Calculated properties

rev-vdW-DF2 gives a two-dimensional crystal of vanadium(IV) selenide a net magnetization of 0.11 μB/atom.
MACE-MPA-0 (machine-learned potential) predicts that Ba2SnTaO6 (P4/mmm) has a VRH shear modulus G of 71.53 GPa, an isotropic Young's modulus in the Voigt–Reuss–Hill (VRH) scheme of 173.1 GPa, a C<sub>11</sub> of 222.9 GPa, a C<sub>12</sub> of 56.98 GPa, a C<sub>13</sub> of 46.65 GPa and a C<sub>33</sub> of 161.2 GPa.
HSE06@PBE predicts that BiGa<sub>2</sub>LaO<sub>6</sub> (P4/mmm) (at 9 GPa) has a computed VBM–CBM gap of 4.15 eV.
PET-MAD-S 1.6 (machine-learned potential) predicts that HfMoN<sub>2</sub> (P-6m2) ((0001) in-plane biaxial strain of +2%) has a strain-induced change in total energy of 14.11 meV per atom and an average of the two in-plane principal stresses (tension taken as positive) of 10.32 GPa.
r2SCAN meta-GGA gives AuAg3 (Cmmm) a density of states N(E) averaged over approximately E<sub>F</sub> ± 0.2 eV of 0.257 states/eV per atom.
MEAM (force field) gives titanium monoaluminide (P4/nmm) (ε_[100] = -1.5%, uniaxial) a strain-induced change in total energy of 1.719 meV per atom and a stress along the uniaxial loading direction (positive for tension) of -2.229 GPa.
MACE-MPA-0 (machine-learned potential) gives InLiO (P4/mmm) a Debye characteristic temperature from elastic data of 329.2 K.
revPBE+D3(BJ) predicts that ordered GaP<sub>0.75</sub>As<sub>0.25</sub> (Cm) (ε_[010] = -3%, uniaxial) has a CBM effective mass of 0.19 mₑ.
DFT (PBEsol) gives N<sub>8</sub>PbSi<sub>5</sub> (Pm) (remark: doubtful) a hole eff. mass (directional harmonic avg.) of 2.119 mₑ.
DFT (PBE) predicts that AgIn (P-6m2) has a density of states N(E) averaged over approximately E<sub>F</sub> ± 0.2 eV of 0.313 states/eV per atom and an average Fermi velocity of 11.09 10⁵ m/s.
HSE06@PBE predicts that a two-dimensional crystal of ordered In<sub>0.75</sub>Ga<sub>0.25</sub>Se<sub>0.75</sub>S<sub>0.25</sub> (in-plane ε<sub>xx</sub> = ε<sub>yy</sub> = +2.4%) has an electron affinity χ of 4.20 eV.
DFT-LDA gives AsCHfMo (P3m1) a heat of formation of -0.39 eV/atom.
In the lab, Si0.5Ge0.5 (alloy, amorphous) shows an optical gap of 1.45 eV (film, hydrogenated a-Si,Ge:H, about 50 at.% Ge, glow discharge, Tauc plot). PW91 gives zinc-blende Si<sub>0.5</sub>Ge<sub>0.5</sub> (F-43m) a computed VBM–CBM gap of 0.63 eV.
DFT (PBEsol) gives ordered Ge<sub>0.375</sub>Si<sub>0.625</sub> (Cm) an a of 12.93 angstrom, a b-axis length of 3.902 angstrom, a lattice constant c of 6.746 angstrom, a crystallographic density D<sub>x</sub> of 3.551 g/cm³, a mean nearest-neighbour distance of 2.367 angstrom and a lattice angle β of the conventional cell of 100.0 deg.
r2SCAN meta-GGA predicts that BiIn<sub>3</sub> (Fm-3m) (with the lattice vectors of Li<sub>3</sub>Bi) (remark: doubtful) has a density of states N(E) averaged over approximately E<sub>F</sub> ± 0.2 eV of 0.489 states/eV per atom and an average Fermi velocity of 11.52 10⁵ m/s.
MACE-MPA-0 (machine-learned potential) gives NbO<sub>9</sub>Sr<sub>3</sub>Ti<sub>2</sub> (P4/mmm) (remark: without LO-TO splitting) a highest phonon wavenumber at q = 0 (without LO–TO splitting) of 578 cm⁻¹.